Simulation summary

[LAK + Landauer transport] Ta solute at the Σ7(0001) twist GB in hcp Ru, substituting for Ru, 0.75 solute atoms per nm² (remark: the same calculation in r2SCAN missed its lab check on pure metals' clean boundaries; may not be converged): ΔγGB (specific resistance change from the clean GB) = 0.011 fΩ m², area-specific resistance = 0.645 fΩ m², electron reflection coefficient R (mean) = 52.2 %, area-normalised Landauer conductance, G/A = 0.8097 ×10¹⁵ S/m²
[r2SCAN] TiN(001)/a-HfO2/TiN(001) (+5.2 O/nm²), Ti atom (bonded to 1 O at 1.83 Å and 5 N at 2.09 to 2.26 Å; in the electrode's outer plane) in a stack (remark: one small model of the interface; the stack has a lower, rebuilt form): q_Bader(Ti) in the ground state = 2.06 e
[ωB97M-V//ωB97X-D3(BJ)] gas-phase dissociation SiMe3(NiPr2)⁺ → SiMe3 + NiPr2⁺ (rearranged) (remark: not checked against measurements): energy of dissociation at 0 K = 1.87 eV
[r2SCAN] amorphous gallium zinc oxide with an atomic Ga:Zn ratio of 1:2, Ga atom (neighbours O at 1.79, 1.81, 1.85 and 1.91 Å; nearest metal Zn at 2.78 Å; 3.56 Å from the defect) at an O vacancy (charge +1; the missing O was bonded to 2 Ga and 2 Zn; nearest metals Ga at 1.7 Å, Zn at 2.4 Å, Zn at 2.7 Å, Ga at 2.9 Å and Zn at 3.3 Å) (remark: not checked against measurements; a learned potential made the glass; it may ionize in a larger cell; this method's Ga and In couplings were 30 to 70% too small in two measured radicals; the isotropic part lacks core polarization; this form is never the stable one in HSE06): a_iso for ⁶⁹Ga = 31.1 MHz, ⁶⁹Ga principal hyperfine coupling (smallest in magnitude) = 29.1 MHz, principal ⁶⁹Ga hyperfine coupling constant of intermediate magnitude = 29.9 MHz, ⁶⁹Ga hyperfine coupling Azz (largest-magnitude principal value) = 34.2 MHz
[optB88-vdW//r²SCAN+rVV10] clean (110) surface of molybdenum, reaction [C2H5O]* + Hf(NMe2)4 → NMe2* + [C2H5O]Hf(NMe2)3 (Hf(NMe2)4 = tetrakis(dimethylamido)hafnium) at a full inhibitor layer of ethanol (bound by EtOH → C2H5O* + ½ H2; 5.9 per nm²), 1.54 nm² cell (remark: not checked against measurements; the separated products may be too high): reaction energy including product desorption, relative to the separated reactants = 0.71 eV
[PBEsol on r²SCAN geometries] Si(100)-2×1 fully covered by Cl-Si-Si-Cl dimers, one impact of a neutral 50 eV Ar atom, incident along the normal, aimed at a point 0.1 Å from the highest atom, which is Cl, on a line that passes 0.10 Å from Cl 1.9 Å above the top and 0.67 Å from Si at the top, slab at 0 K, at the moment of the greatest force on the projectile (remark: not checked against measurements; one trajectory, not a mean): E_pot relative to the resting slab plus the isolated projectile = 25.39 eV
[r²SCAN ΔSCF on r²SCAN+rVV10 geometries] β-Si3N4 (0001) with surface densities of 6.0 nm⁻² for NH2 and 6.0 nm⁻² for NH, surface N atom (bonded to 2 Si, and to Hf of the adsorbate; 1.5 Å below the adsorbate-free surface's top heavy atom) beside the adsorbed product of the step Hf-N-H* + TaCl5 → Hf-N-TaCl4* + HCl (earlier: HfCl4 binds at N-H and loses Cl as HCl, then NH3 replaces the grafted group's Cl with NH2, releasing HCl (three times)), coverage 0.67 per nm² (remark: its lab check passed, but had no case like this; the product may have lower forms): nitrogen 1s ionisation energy referred to the adsorbate-free surface's vacuum level after calibration against a single measured line = 399.71 eV, nitrogen 1s core-electron binding energy shift (ΔCEBE) from the same level in the substrate = -0.71 eV, initial-state term of ΔEB(N 1s) relative to the substrate line = -0.56 eV, N 1s core-level shift from the substrate line (final-state part only) = -0.15 eV
[r2SCAN] amorphous gallium zinc oxide with an atomic Ga:Zn ratio of 1:5, Ga atom (with a share of the trapped electrons; neighbours O at 1.84, 1.86 and 1.91 Å; nearest metal Ga at 2.59 Å; 1.44 Å from the defect) at an O vacancy (charge 0; the missing O was bonded to 2 Ga and 1 Zn; nearest metals Ga at 1.4 Å, Ga at 1.6 Å, Zn at 1.7 Å, Zn at 3.3 Å and Zn at 3.4 Å) (remark: such values missed their lab check; a learned potential made the glass): ⁷¹Ga QCC (C_Q) = 15.6 MHz, EFG asymmetry parameter η = 0.34
[LAK on r²SCAN geometries] reduced-density amorphous InGaZnO4 (ρ = 5.24 g cm⁻³), O atom (bonded to 1 In, 2 Ga and 1 Zn; to 1 In, 1 Ga and 1 Zn without the defect; 3.36 Å from the defect) at an O vacancy holding one H (charge -1; as H on metal; the missing O was bonded to 1 In, 2 Ga and 1 Zn; nearest metals Zn at 1.6 Å, In at 2.0 Å, Ga at 2.3 Å, In at 3.2 Å and Ga at 3.4 Å) (remark: such values missed their lab check; a learned potential made the glass; it may ionize in a larger cell; metals trap two of the electrons, and in HSE06 such forms are almost never as stable as charge +1): ¹⁷O NMR quadrupolar coupling parameter C_Q = -2.27 MHz
[ωB97M-V//r²SCAN+rVV10] bulk crystalline ZnF2 (space group P42/mnm), etch reaction ZnF2(s) + 2 CH4(g) → Zn(CH3)2(g) + 2 HF(g) (remark: only r2SCAN+rVV10 has a lab check's verdict): net reaction energy per atom removed = 4.42 eV
[r²SCAN+rVV10//rev-vdW-DF2] the reaction SiN(CH3)2* → N(CH3)2* + Si* on Si-terminated C54-TiSi2(111) (remark: not checked against measurements; the surface itself rearranges): energy of reaction with all species adsorbed separately = -0.23 eV
[r2SCAN] a-In–Ga–Zn–O with cation ratio In:Ga:Zn = 2:1:2, O atom (bonded to 1 In, 2 Ga and 1 Zn; 2.53 Å from the defect) at interstitial H (charge +1; as a hydroxyl; nearest metals Zn at 2.4 Å, In at 2.5 Å, Ga at 2.5 Å, Ga at 2.5 Å and Zn at 2.6 Å) (remark: such values missed their lab check; a learned potential made the glass): ¹⁷O NMR quadrupolar coupling parameter C_Q = -3.74 MHz, EFG asymmetry parameter η = 0.19
[HSE06 on r²SCAN+rVV10 geometries] t-phase HfO2 (P42/nmc) with 6.25% Nd (cation-site basis) and 1.56% compensating O vacancies (O-site basis), clamped to the polar phase's (111) plane at 0% biaxial strain, in its own lowest orientation, one quasi-random Hf30Nd2O63 cell (remark: not checked against measurements; the tetragonal cell is distorted, and is tetragonal only on average; 4f levels left out): calculated band gap (counting any defect levels) = 5.90 eV
[PBEsol] cubic zinc-blende Al0.67Sc0.33N with 8.33% of the cations substituted by Ga, stress-free, one quasi-random Al28Sc16Ga4N48 cell (remark: not checked against measurements): energy relative to the wurtzite phase = 91.1 meV per formula unit
[transition-state theory with Eckart tunneling on ωB97M-V//ωB97X-D3(BJ)] the gas-phase reaction WF6 + Si(NH2)4 → W(NHSi(NH2)3)F5 + HF, second reactant: a molecular model of an amino group; surface modeled: silicon nitride (remark: not checked against measurements; another of the model's groups binds in the highest saddle, which may lie too low): high-pressure-limit log₁₀(reaction efficiency per collision) at 100 °C = -15.0, high-pressure-limit log₁₀(reaction efficiency per collision) at 200 °C = -13.1, high-pressure-limit log₁₀(reaction efficiency per collision) at 300 °C = -11.9, high-pressure-limit log₁₀(reaction efficiency per collision) at 400 °C = -11.1
[r2SCAN] polar orthorhombic (Pca21) ZrO2 with Sb on 18.8% of the cation sites and compensating vacancies on 4.69% of the O sites, stress-free, one quasi-random Zr26Sb6O61 cell, lowest unconstrained path found for polarization reversal in 32 formula units (remark: not checked against measurements): polarisation switching barrier = 74.1 meV per formula unit
[HSE06 on r²SCAN+rVV10 geometries] monoclinic Hf0.5Zr0.5O2, space group P21/c, doped with lanthanum (12.5% of cation sites) and containing 3.12% compensating oxygen vacancies, clamped to the polar phase's (111) plane at +2% biaxial strain, in its own lowest orientation, one quasi-random Hf14Zr14La4O62 cell (remark: not checked against measurements): calculated band gap (counting any defect levels) = 5.20 eV
[PBE0-D3(BJ)] gaseous ZnH(OSiMe3): d(Zn-H), centre to ligand = 1.492 Å, d(Zn-O), centre to ligand = 1.748 Å, q(Zn) of the central atom, IAO = 1.21 e, q_Bader(Zn), central atom = 0.96 e
[a mean-field microkinetic model on optB88-vdW//rev-vdW-DF2 (worse than guessing on published processes)] three-step thermal Rh ALD (Rh(C2H4)2(acac) → CH3CH2I → H2) on Rh(111), doses: 10 Pa for 2 s then 100 Pa for 10 s then 100 Pa for 10 s, with 5 s purges, acac: acetylacetonate (remark: this model missed its lab check; the model has no sink for the precursor's carbon, so any that stays limits growth; no growth of Rh, with solid C favoured; that may be false, as this functional puts deposition too far uphill; not yet steady): net Rh GPC at 100 °C = 0.085 atoms/nm²
[r²SCAN ΔSCF on r²SCAN+rVV10 geometries] pristine copper (111) substrate, O atom (in MoO2; bonded to Mo, and to Cu of the surface) of the adsorbed product of the step MoO2Cl* → MoO2* + Cl* (earlier: MoO2Cl2 dissociates at its bond to Cl), coverage 1.14 per nm² (remark: its lab check passed, but had no case like this; the product may have lower forms): O 1s core-level binding energy (CLBE, Fermi-level reference, aligned to one measured peak) = 529.45 eV
[PBEsol] structurally amorphous Ta36Si24N40, melt-quenched (remark: a learned potential made the glass): shortest Si–Si distance = 2.22 Å, shortest Si–Ta distance = 2.41 Å, shortest Si–N distance = 1.68 Å, shortest Ta–Ta distance = 2.70 Å, shortest Ta–N distance = 1.89 Å, shortest N–N distance = 2.40 Å
[PBEsol ΔSCF on r²SCAN+rVV10 geometries] H:Si0.5Ge0.5(100)-(2×1) with both atoms of every dimer singly H-terminated, O atom (in O3Ru; bonded to Ru; one of 2 alike) of reacted RuO4 (split into O3Ru (on Ge and Si) and O (on Si)), coverage 0.82 per nm² (remark: not checked against measurements; one random arrangement of the alloy; other products may be lower; less sure, as electrons probably drifted into a level that the hole pulls down): chemical shift ΔEb of the oxygen 1s binding energy relative to oxygen bonded to ruthenium in RuO4 vapour = -4.21 eV
[LDA on r²SCAN+rVV10 geometries] Y dopant on the Hf site at the 180° (100) domain wall in orthorhombic Pca2_1 Hf0.5Zr0.5O2, with the tetragonal pattern reversed and the polar layers in register, cations ordered in planes that alternate along c, charge -1, defect at (0, 0, 0) of the non-polar parent's cell, one defect per 51 Å² of wall (remark: not checked against measurements; uncorrected for its images' field, which can attract the wall): trapping energy of the defect at the domain wall, positive if attractive = 0.111 eV, magnitude of the energy change of the defect from one domain to the other = 0.002 eV
[PBEsol ΔSCF on HSE06 geometries] amorphous Y2O3 on amorphous SiO2, mean line of the regular Y atoms inside the amorphous Y2O3 in a stack (remark: one small model of the interface): ΔEB(Y 3d) relative to YF3(g) (solid from E_VBM of a-Y2O3, gas from E_vac) = -10.44 eV